Calculated properties

formula, symmetry, case, expt., functional, remark, result
Ge5STe4, R3m, -, -, HSE06, -, density 4.097 g/cm³; mean distance to the nearest neighbour 2.675 Å; lattice constant a 3.860 Å; mean distance from the Ge site to its 4 nearest neighbours 2.928 Å
Mg2TaCu, #139, -, -, HSE06, -, lowest optical phonon at the zone centre (negative if imaginary) 87.28 cm⁻¹
MnP-type CoAs, -, -, "formation enthalpy = -13.6 kcal/mol (CoP type, 298 K)", r²SCAN+rVV10, -, formation energy -0.22 eV/atom
antiperovskite Mg3NBi, -, -, -, HSE06, doubtful: it includes the strain energy of another functional's geometry, formation energy -0.59 eV/atom
Ba2ZrMnO6, #225, -, -, PET-OMat-S (machine-learned potential), not the ground state; without LO-TO splitting, highest zone-center phonon frequency 688 cm-1
BaLaCuO4, #107, -, -, r²SCAN, -, lattice constant a 3.910 Å; lattice constant c 12.84 Å; density 6.835 g/cm³; mean distance to the nearest neighbour 2.160 Å
MgZn2Se3, #119, -, -, GLLB-SC, -, mean electron effective mass 0.16 m_e
anatase (TiO2), -, +3% shear strain between [001] and [100], -, r²SCAN+D3(BJ)-ATM, doubtful: the differences between the cells may be largely numerical noise or rounding, lowest optical phonon at the zone centre (negative if imaginary) 141.4 cm⁻¹
MoRu3Al2, #123, -, -, r²SCAN, -, density 9.120 g/cm³; mean distance to the nearest neighbour 2.600 Å; lattice constant a 3.002 Å; lattice constant c 9.152 Å; mean distance from the Al site to its 8 nearest neighbours 2.601 Å
Nb9Fe2Ru, #12, -, -, r²SCAN, -, longitudinal speed of sound in a polycrystal 5.853 km/s; transverse speed of sound in a polycrystal 2.949 km/s; elastic Debye temperature 388.9 K
Au4In3, #139, -, -, r²SCAN, without LO-TO splitting, highest zone-center phonon frequency 186 cm-1
LiHfNO, #59, -, -, MACE-MPA-0+D3(BJ) (machine-learned potential), -, lowest optical phonon at the zone centre (negative if imaginary) 96.50 cm⁻¹